DFT results

Yb2O2(SO4) [C2/c] was studied in r2SCAN meta-GGA, where its distance to the next valence band of its spin equals 0.00 eV and its distance to the valence top of the other spin equals 0.44 eV.

Within r2SCAN meta-GGA, Cd1 Ge2 Li4 S7 [Cc, No. 9] is found to have a formation energy of -1.0 eV per atom.

Within r2SCAN meta-GGA, Ir1 K4 O4 [C2/m, No. 12] is found to have an elastic constant (C11) of 55.8 GPa, an elastic constant (C12) of 20.3 GPa, an elastic constant (C13) of 24.2 GPa, an elastic constant (C22) of 95.7 GPa, an elastic constant (C23) of 16.1 GPa and an elastic constant (C33) of 65.5 GPa.

Within r2SCAN meta-GGA, the Mössbauer hyperfine parameters of 119Sn in Ba1 Cu1 In1 Sn2 [Imm2, No. 44] is found to have a mean isomer shift against CaSnO3 or SnO2 of 2.19 mm/s.

Within r2SCAN meta-GGA, La1 Mo1 N3 [P4mm, No. 99] is found to have an electrons per atom (filled shells, La 5d) of 1.3, a band centre from the Fermi level (filled shells, La 5d) of -3.31 eV, an electrons per atom (filled shells, La 4f) of 0.2, a band centre from the Fermi level (filled shells, La 4f) of -2.05 eV, an electrons per atom (filled shells, Mo 4d) of 3.7 and a band centre from the Fermi level (filled shells, Mo 4d) of -4.47 eV.

Within r2SCAN+U, La4 Mn1 O13 Si3 [P6_3, No. 173] is found to have a mean Bader basin volume (La) of 18.1 Å³, a mean Bader basin volume (Mn) of 10.9 Å³, a mean Bader basin volume (Si) of 2.8 Å³ and a mean Bader basin volume (O) of 14.5 Å³.

Pd6Sn2P [P-62m] was studied in r2SCAN meta-GGA, where its electrons per atom (filled shells, P 3p) equals 3.5 and its band centre from the Fermi level (filled shells, P 3p) equals -5.75 eV.

Ir1 Rh2 Y4 [R-3m, No. 166] was studied in r2SCAN meta-GGA, where its states at the Fermi level per eV per atom of its element (Y 4d) equals 0.53, its states at the Fermi level per eV per atom of its element (Rh 4d) equals 0.16 and its states at the Fermi level per eV per atom of its element (Ir 5d) equals 0.12.